Simulation summary

We ran HSE on Ag$_{2}$O$_{6}$TeZr (space group R3) and found that its volume per atom is 14.2 Å3/atom.
We ran GGA-PBEsol on CaNSb (space group P2$_{1}$/m) and found that its bulk modulus K is 58 GPa.